Q: What does DFT (PBE) give for cubic Na$_4$AuB$_3$O$_6$ (#229)?
A: The computed electronic band gap is 0.57 eV.

Q: What does DFT (PBE) give for hexagonal NiWN$_2$ (#187)?
A: The shear elastic modulus is 71 GPa and the E is 195 GPa.

Q: What does r2SCAN meta-GGA give for CaPt4B (P6/mmm)?
A: The total magnetic moment per atom is 0.00 Bohr magnetons per atom.

Task: estimate the DFT (PBE) result for NiSiF6 (nickel(II) hexafluorosilicate) (R-3, #148).
Answer: theoretical density 3.60 g/cm³, E$_{hull}$ (compound itself excluded from the hull) 40 meV/atom and atomisation energy per atom 4.60 eV atom⁻¹

Q: What does DFT (PBE) give for tetragonal Be$_2$(SO$_4$)F$_2$ (#122)?
A: The total magnetic moment per atom is 0.00 Bohr magnetons per atom.

Q: What does r²SCAN+U give for triclinic Li$_5$Mn$_4$O$_{10}$ (#1)?
A: The volume is 8.8 Å³/atom.

Task: estimate the r²SCAN+rVV10 result for rhombohedral Ba$_2$PtI$_2$ (#166).
Answer: total magnetic moment per atom 0.00 Bohr magnetons per atom

Task: estimate the r²SCAN+rVV10 result for KInZr2O6 (R-3).
Answer: computed electronic band gap 4.48 eV

Task: estimate the HSE06 hybrid DFT result for cubic RbTl$_2$GaF$_6$ (#225).
Answer: computed electronic band gap 5.97 eV

Task: estimate the r2SCAN meta-GGA result for hexagonal Al$_7$C$_3$N$_3$ (#186).
Answer: E$_{form}$ -0.76 eV atom⁻¹

Task: estimate the r²SCAN+U result for monoclinic Cr(SeO$_4$)F (#15).
Answer: computed min. direct gap 2.87 eV

Task: estimate the DFT (PBE) result for tetragonal NaTl$_2$TaS$_4$ (#121).
Answer: E$_{form}$ -0.84 eV atom⁻¹

Task: estimate the HSE06 hybrid DFT result for β-BiF$_3$.
Answer: computed min. direct gap 6.27 eV

Q: What does r²SCAN+rVV10 give for monoclinic RbLiTeO$_4$ (#11)?
A: The E$_{form}$ is -1.62 eV atom⁻¹.

Task: estimate the r²SCAN+rVV10 result for monoclinic Cs$_2$CrPS$_5$ (#11).
Answer: E$_{form}$ -1.01 eV atom⁻¹

When LiF (Fm-3m) is measured, the cohesive energy is 854.33 kJ/mol (298.15 K, atomisation enthalpy at 298 K). When LiF (phase not stated) is measured, the density is 2.64 g/cm³ (single crystal, 4 K).
Q: What does r2SCAN meta-GGA give for tetragonal LiF (#136)?
A: The theoretical density is 2.10 g/cm³, the E$_{hull}$ (compound itself excluded from the hull) is 44 meV/atom and the atomisation energy per atom is 4.36 eV atom⁻¹.

Experiment gives V2O3 (R-3c) a shear modulus of 81.2 GPa (α-Al2O3 type (trigonal), single crystal, 298 K, Hill average, ultrasonic pulse).
Q: What does r2SCAN meta-GGA give for corundum-type V2O3 (R-3c)?
A: The shear elastic modulus is 91 GPa and the E is 236 GPa.

Q: What does DFT (PBE) give for Li7CuO3(O2)4 (Cm)?
A: The total magnetic moment per atom is 0.01 Bohr magnetons per atom.

Task: estimate the r²SCAN+rVV10 result for cubic Na$_2$Sn$_2$O$_3$ (#199).
Answer: volume 16.1 Å³/atom

Measurements on AgBiS2 (phase not stated) find a formation enthalpy of -118.6 kJ/mol (298 K, EMF).
Q: What does r²SCANh give for rhombohedral AgBiS$_2$ (#166)?
A: The E$_{form}$ is -0.31 eV atom⁻¹.

Task: estimate the r²SCAN+rVV10 result for triclinic Ag$_3$Ti$_3$I$_{14}$ (#1).
Answer: volume 37.3 Å³/atom

Q: What does r²SCAN+U give for TiSiF6 (R-3)?
A: The theoretical density is 3.27 g/cm³ and the E$_{hull}$ (compound itself excluded from the hull) is 26 meV/atom.

Task: estimate the r2SCAN meta-GGA result for ScVNi2Sn2 (P-4m2).
Answer: total magnetic moment per atom 0.00 Bohr magnetons per atom

Q: What does r²SCAN+U give for orthorhombic Fe$_2$CrO$_4$ (#74)?
A: The E$_{form}$ is -1.90 eV atom⁻¹.

Task: estimate the r2SCAN meta-GGA result for orthorhombic Cs$_2$Mn$_3$FeSb$_4$ (#67).
Answer: E$_{form}$ -0.36 eV atom⁻¹

Measurements on AgBr (cubic, Fm-3m) find a formation enthalpy of -99.5 kJ/mol, or -0.516 eV/atom (293 K).
Q: What does HSE06 hybrid DFT give for trigonal AgBr (#164)?
A: The E$_{form}$ is -0.46 eV atom⁻¹.

Task: estimate the r²SCAN+rVV10 result for BiNaRb2F6 (Fm-3m).
Answer: theoretical density 4.84 g/cm³ and atomisation energy per atom 3.94 eV atom⁻¹

Q: What does r2SCAN meta-GGA give for CeScMn4 (I-4m2)?
A: The volume is 18.4 Å³/atom.

Task: estimate the r2SCAN meta-GGA result for tetragonal Ag$_2$TcF$_6$ (#136).
Answer: theoretical density 4.95 g/cm³, E$_{hull}$ (compound itself excluded from the hull) -50 meV/atom and atomisation energy per atom 3.84 eV atom⁻¹

Q: What does DFT (PBEsol) give for La2PdPtGe4Si2 (P4mm)?
A: The theoretical density is 8.05 g/cm³ and the density of states at the Fermi level is 0.27 per eV per atom.

Q: What does r2SCAN meta-GGA give for ScTaC2 (R-3m)?
A: The E$_{form}$ is -0.83 eV atom⁻¹.

Q: What does r2SCAN meta-GGA give for monoclinic NbVNi$_2$B$_2$ (#11)?
A: The total magnetic moment per atom is 0.00 Bohr magnetons per atom.